DFT results

- threefold-coordinated Si site (two Si neighbors, one O neighbor) with Cl added to its dangling bond near the HfSiO$_{4}$/Si(001) boundary, depth 0.7 Å in the Si, upper (001) face against HfSiO$_{4}$, interface 1: hybrid DFT (HSE06) (remark: one site in one model) net spin moment (charge state 0) 0.00 μB, length of the Cl atom's shortest bond, to Si (charge state 0) 2.079 Å, intrinsic atomic orbital (IAO) charge of the Cl atom (charge state 0) -0.28 e
- an As vacancy near the interface of Al2O3 on cation-terminated In0.5Ga0.5As(001), 2.0 Å into the In0.5Ga0.5As from interface 1, the upper cation-terminated (001) face of In0.5Ga0.5As against Al2O3, at a site bonded to 2 Ga + 2 In: hybrid DFT (HSE06) (remark: one site in one model) net spin moment (charge state 0) 1 μB, shortest distance across the vacancy, Ga-In (charge state 0) 2.83 Å, largest Hirshfeld spin of one atom, on In (charge state 0) 0.31 μB